Computed values

Formula	Functional	Remark	lg(k_f/s⁻¹) at 200 °C, site-normalised, unit coverages	lg(k_f/s⁻¹) at 300 °C, site-normalised, unit coverages	lg(k_f/s⁻¹) at 400 °C, site-normalised, unit coverages	log10 of the backward rate constant in site⁻¹ s⁻¹ at 300 °C and unit coverages
the reaction CHCCHCCHO* + O* → CHCCHCCO* + OH* on Rh(100)	harmonic transition-state theory on r2SCAN+rVV10//rev-vdW-DF2	the same calculation in rev-vdW-DF2 missed its lab check on barriers	-2.5	0.3	2.3	0.3